In the lab, Pt2Sn3 (P63/mmc) shows a = 4.33, c = 12.96 Å (D5b). With DFT (PBEsol), we obtain for Pt2Sn3 in P63/mmc an a-axis lattice constant of 4.357 Å, a unit-cell parameter c of 13.00 Å, a mass density of 11.60 g/cm³, an average nearest-neighbour interatomic distance of 2.723 Å and a shortest interatomic contact of 2.686 Å.